With r2SCAN + spin-orbit coupling + Boltzmann transport, we obtain for Au2Be in I4/mmm (remark: the same calculation in r2SCAN missed its lab check) an electrical resistivity due to phonon scattering at 373 K, current along a of 12.3 μΩ-cm, a c-axis phonon-limited resistivity at 373 K of 12.7 μΩ-cm and a phonon-limited electrical resistivity at 373 K, averaged over directions of 12.4 μΩ-cm. Calculations on SrAg2Ge2 in I4/mmm with PBEsol + Boltzmann transport (remark: the same calculation in r2SCAN missed its lab check) yield an electrical resistivity due to phonon scattering at 373 K, current along a of 19.4 μΩ-cm, a c-axis phonon-limited resistivity at 373 K of 10.3 μΩ-cm and a phonon-limited electrical resistivity at 373 K, averaged over directions of 15.0 μΩ-cm. Calculations on hexagonal NbSi₂ with PBEsol + Boltzmann transport (remark: the same calculation in r2SCAN missed its lab check) yield an electrical resistivity due to phonon scattering at 373 K, current along a of 54.3 μΩ-cm, a c-axis phonon-limited resistivity at 373 K of 29.6 μΩ-cm and a phonon-limited electrical resistivity at 373 K, averaged over directions of 42.5 μΩ-cm. Calculations on Os in P6₃/mmc, hexagonal with r2SCAN + Boltzmann transport yield an electrical resistivity due to phonon scattering at 373 K, current along a of 10.9 μΩ-cm, a c-axis phonon-limited resistivity at 373 K of 7.28 μΩ-cm and a phonon-limited electrical resistivity at 373 K, averaged over directions of 9.34 μΩ-cm. With r2SCAN + Boltzmann transport, we obtain for CaCu5-type YCu5 in P6/mmm (remark: this method missed its lab check) an electrical resistivity due to phonon scattering at 373 K, current along a of 15.5 μΩ-cm, a c-axis phonon-limited resistivity at 373 K of 7.08 μΩ-cm and a phonon-limited electrical resistivity at 373 K, averaged over directions of 11.1 μΩ-cm. With PBEsol + Boltzmann transport, we obtain for η2-CuAl in C2/m (remark: the same calculation in r2SCAN missed its lab check) an intrinsic (phonon) resistivity ρ_xx along a at 373 K of 7.40 μΩ-cm, a ρ_yy at 373 K (phonon-limited, along b) of 5.11 μΩ-cm, a phonon-limited resistivity at 373 K, zz component of 6.23 μΩ-cm, a xz element of the intrinsic (phonon) resistivity tensor at 373 K of 0.870 μΩ-cm and a phonon-limited electrical resistivity at 373 K, averaged over directions of 6.04 μΩ-cm. Calculations on epsilon-InNi with RPBE + Boltzmann transport (remark: the same calculation in r2SCAN missed its lab check) yield an electrical resistivity due to phonon scattering at 373 K, current along a of 38.2 μΩ-cm, a c-axis phonon-limited resistivity at 373 K of 5.64 μΩ-cm and a phonon-limited electrical resistivity at 373 K, averaged over directions of 13.1 μΩ-cm. With r2SCAN + Boltzmann transport, we obtain for S-phase Al₂CuMg (remark: this method missed its lab check) an electrical resistivity due to phonon scattering at 373 K, current along a of 7.37 μΩ-cm, a b-axis phonon-limited resistivity at 373 K of 11.7 μΩ-cm, a c-axis phonon-limited resistivity at 373 K of 6.75 μΩ-cm and a phonon-limited electrical resistivity at 373 K, averaged over directions of 8.12 μΩ-cm.